{"formula": "rhombohedral Cu6SeS3Cl4", "sg": "No. 146", "xc": "MACE-MPA-0 (machine-learned potential)", "bulk modulus [GPa]": 42}
{"formula": "tetragonal Pd7V", "sg": "No. 139", "xc": "DFT-PBEsol", "bulk modulus [GPa]": 211}
{"formula": "La2Cu5PdNi4", "sg": "Cmmm", "xc": "MACE-MPA-0 (machine-learned potential)", "bulk modulus [GPa]": 109}
{"formula": "orthorhombic ordered InTe0.5S0.5", "sg": "No. 31", "xc": "DFT (r2SCAN)", "remark": "doubtful: it relaxed to a cell whose proportions differ from the given one's by over 8%", "bulk modulus [GPa]": 20}
{"formula": "Ni6Pd2Sn3Sb", "sg": "Pmm2", "xc": "DFT-PBEsol", "bulk modulus [GPa]": 145}
{"formula": "monoclinic ordered Al0.5In0.25Ga0.25Se0.5S0.5", "sg": "No. 8", "xc": "PET-MAD-S 1.6+D3(BJ) (machine-learned potential)", "bulk modulus [GPa]": 24}
{"formula": "MgCdHg4S6", "sg": "Cm", "xc": "PET-MAD-S 1.6 (machine-learned potential)", "bulk modulus [GPa]": 56}
{"formula": "hexagonal Ga3ZnSc3Ge2", "sg": "No. 189", "xc": "PET-OMat-S (machine-learned potential)", "bulk modulus [GPa]": 78}
{"formula": "monoclinic Hg4Cd2S3Se3", "sg": "No. 8", "xc": "DFT-PBEsol", "bulk modulus [GPa]": 56}
{"formula": "Hf2ZrTaSi2", "sg": "Fmm2", "xc": "DFT-PBEsol", "bulk modulus [GPa]": 163}
{"formula": "monoclinic SnY4SbSeS", "sg": "No. 10", "xc": "hybrid DFT (HSE06)", "bulk modulus [GPa]": 69}
{"formula": "rhombohedral ordered Rb0.8K0.2H", "sg": "No. 166", "xc": "SevenNet-0 (machine-learned potential)", "bulk modulus [GPa]": 15}
{"formula": "tetragonal Sr2Sb2Te", "sg": "No. 139", "xc": "SevenNet-0 (machine-learned potential)", "bulk modulus [GPa]": 32}
{"formula": "monoclinic CuSr2AsO", "sg": "No. 11", "xc": "DFT-PBEsol", "bulk modulus [GPa]": 63}
{"formula": "triclinic ordered Hg0.2Zn0.5Cd0.3S0.2Te0.8", "sg": "No. 1", "xc": "PET-OMat-S+D3(BJ) (machine-learned potential)", "bulk modulus [GPa]": 47}
{"formula": "orthorhombic Pt5V3", "sg": "No. 38", "xc": "MACE-MPA-0 (machine-learned potential)", "bulk modulus [GPa]": 220}